Calculated properties

formula  space group  case  method  remark  result
gaseous HfF4(NH3)⁺  -  doublet, in loosely held pieces, cation of: amminetetrafluorohafnium  ωB97X-D3(BJ)  -  net atomic charge of hafnium in the Hirshfeld scheme 1.13 e; minimum Hirshfeld atomic charge q(F) -0.24 e; Hirshfeld charge of the most positive fluorine atom -0.22 e; Hirshfeld ρ_s(Hf) 0.00; Hirshfeld spin density on each fluorine atom 0.00
CH3C(CH2)N* + O* → CH3C(CH)N* + OH* on Ni(111)  -  -  r²SCAN+rVV10//rev-vdW-DF2  not checked against measurements  reaction energy relative to isolated adsorbed species, without coadsorbate interactions -0.04 eV
beta-silicon nitride  No. 176  antimony substitutional on silicon (Sb_Si), q = +1, w/o free-carrier scattering, directional avg.  PBEsol (partly with r²SCAN force constants) + T-matrix and Boltzmann transport  the same calculation in r2SCAN missed its lab check on dopants that give free carriers; the defect's scattering is probably a little low; may not be converged in the phonon mesh; this method makes the pure crystal's conductivity far too high; a defect's relative effect may be much too large  defect concentration n_d that lowers κ_L by 10% at room temperature 2.8e+18 cm⁻³; defect concentration n_d that lowers κ_L by 50% at room temperature 4.6e+19 cm⁻³
(101)-oriented α-cristobalite SiO2 with a single-silanol surface concentration of 4.9 × 10¹⁴ cm⁻²  -  C atom (in C3H8AlO2; bonded to 3 H and C; one of 2 alike) of the adsorbed product of the step O-AlMe(OiPr)* + H2O → O-Al(OH)(OiPr)* + CH4 (earlier: AlMe2(OiPr) monomer binds at O-H and loses Me as CH4), surface coverage 0.61 nm⁻²  r²SCAN+rVV10  the product may have lower forms  C–H bond length 1.09 Å; carbon–carbon bond length 1.52 Å; vertical distance above the highest heavy atom of the adsorbate-free surface 3.3 Å
Ir(111)-(2×2) with 0.25 ML of O in fcc sites  -  C atom (in C14H17Ru; bonded to 3 H and C) of the adsorbed product of the step Ru(EtCp)2 → C14H17Ru* + H* (Ru(EtCp)2 dissociates at a C-H bond of an ethyl's CH3), surface coverage 0.98 nm⁻²  r²SCAN ΔSCF on r²SCAN+rVV10 geometries  its lab check passed, but had no case like this; the product may have lower forms  Fermi-referenced C 1s XPS binding energy calibrated to a single measured peak 284.18 eV
tetragonal PbTiO3(001) film (space group P4mm) between two short-circuited RuO2-terminated SrRuO3(001) electrodes  -  21 cation planes thick, ending in PbO, cubic perovskite SrRuO3 strained to fit the film, abrupt single-domain model, at the interface that the polarization points away from  r²SCAN+rVV10  not checked against measurements  height of the first electrode layer above the film's outermost cations 2.35 Å; Δz_buckling (first electrode layer) 0.12 Å; net charge of the nearer electrode half by Bader partitioning, normalised to interface area 0.25 e/nm²; average Bader charge of the film's outermost O atoms -1.08 e; maximum vertical offset Δz of the film's O from its outermost cations (positive toward the electrode) 0.35 Å
selenium-substituted ZnO in the wurtzite structure at an anion-site concentration of 4.17%  -  relaxed lattice, Zn48O46Se2 simulation cell, single ferroelectric domain  LDA  not checked against measurements  stress-form piezoelectric constant (e33) 1.31 C/m²; stress-form piezoelectric constant (e31) -0.63 C/m²; stress-form piezoelectric constant (e15) -0.51 C/m²; e31,f piezoelectric coefficient of a substrate-clamped film -1.29 C/m²
the reactant complex of the gas-phase insertion RhCl3 + SiCl2 → Rh(SiCl3)Cl2  -  singlet  ωB97X-D3(BJ)  -  Rh···Cl separation in the additional bonding contact between the reactants 2.47 Å; Mayer bond index of the additional Rh–Cl bond joining the two reactants 0.45; Hirshfeld group charge Q of the atoms originating from the first reactant -0.08 e
gas-phase reaction AlHBr2 → AlBr + HBr  -  -  PBE0-D3(BJ)  -  ν_imag of the transition state (magnitude) 864 1/cm; length of the breaking Al-H bond in the transition state 1.701 Å; length of the breaking Al-Br bond in the transition state 2.689 Å; Br–H distance in the transition state, forming bond 1.787 Å
clean Ru(0001)  -  reaction Ru(EtCp)2 → C14H17Ru* + H* (by C-H scission; Ru(EtCp)2 = bis(ethylcyclopentadienyl)ruthenium) at a full inhibitor layer of benzenethiol (bound by PhSH → C6H5* + S* + ½ H2; 1.9 per nm²), less one molecule per cell,, supercell area 1.57 nm², p_gas = 10 Pa  transition-state theory on optB88-vdW//r²SCAN+rVV10  not checked against measurements; an unconfirmed saddle; no path to this product was searched; the inhibitors move aside, over an unknown barrier; with estimated vibrations  log10 of the backward rate constant (s⁻¹) at 250 °C 1.1
the aqueous cleavage of the Si-N bond of Si(NH2)2(OH)-NHSiH3 (a cluster model of silicon nitride) by acetic acid  -  3 further explicit waters, etchant at 1 mol/L, associative path  PBE0-D3(BJ)/SMD//B3LYP-D4  this method missed its lab check; the change with temperature is unreliable; probably overstates the barrier, as another protonated group would leave first; ωB97M-V's Si-N barriers are far below those from measured etch rates  common logarithm of the transition-state theory (TST) rate per bond per second in 1 molar etchant at 80 °C 3.6
amorphous In-Ga-O with In:Ga = 1:1  -  In atom (neighbours O at 2.13, 2.14, 2.14, 2.15, 2.21 and 2.42 Å; nearest metal Ga at 2.93 Å; 4.98 Å from the defect) at an O vacancy (charge +1; the missing O was bonded to 1 In and 2 Ga; nearest metals Ga at 1.7 Å, In at 1.9 Å, Ga at 2.5 Å, Ga at 3.3 Å and In at 3.4 Å)  HSE06 on r²SCAN geometries  a learned potential made the glass; this form is never the stable one in HSE06  s-channel spin population in the atom's projector augmented-wave sphere 0.002 electrons; l = 1 projected spin population in the atom's PAW augmentation sphere 0.001 electrons; spin-up minus spin-down d occupation in the atom's PAW sphere 0.001 electrons
aqueous-phase Ge–O bond scission by HF + H3O⁺ in the GeO2 model cluster GeCl(OH)2-OGeH3  -  3 more waters included explicitly, 1 mol dm⁻³ etchant with its components already associated, proceeds associatively  PBE0-D3(BJ)/SMD//B3LYP-D4  this method missed its lab check; in ωB97M-V/SMD it lies below a neighboring minimum, so is no barrier from that side  Gibbs free energy of the second transition state (H transfer) relative to the separated reactants at 25 °C 19.2 kJ mol⁻¹
CH3 adsorbed on C54-TiSi2(111) with Si termination  -  -  RPBE//rev-vdW-DF2  the same calculation in rev-vdW-DF2 missed its lab check on binding energies  harmonic Gibbs free energy of adsorption at 10 Pa and 200 °C -0.46 eV; harmonic Gibbs free energy of adsorption at 10 Pa and 300 °C -0.22 eV; harmonic Gibbs free energy of adsorption at 10 Pa and 400 °C 0.02 eV
amorphous Al2O3 surface with an OH density of 7.2 nm⁻²  -  (dimethylamino)dimethyl(3,3,3-trifluoropropyl)silane adsorbed, lateral cell area: 1.11 nm²  transition-state theory on rev-vdW-DF2//r²SCAN+rVV10  not checked against measurements; one patch of a glass that a learned potential made; the slab has a lower form  Arrhenius activation energy E_a,des for desorption of the intact molecule, T = 250 °C 1.07 eV; base-10 logarithm of the rate constant for desorption of the intact molecule in s⁻¹ at 150 °C 8.3; base-10 logarithm of the rate constant for desorption of the intact molecule in s⁻¹ at 250 °C 10.7; base-10 logarithm of the rate constant for desorption of the intact molecule in s⁻¹ at 350 °C 12.4
initially bare α-MoO3(010), after replacing 1.5 O per nm² by 2 F each  -  1.29 nm² cell  r²SCAN+rVV10  from a provisional projection; the slab may be too thin  average Mo-O back-bond ICOHP before surface modification (bonds that stay intact, surface Mo that receives 1 added F) -5.91 eV; ICOHP_avg,after of retained Mo–O back bonds for surface Mo coordinated by 1 added F -5.74 eV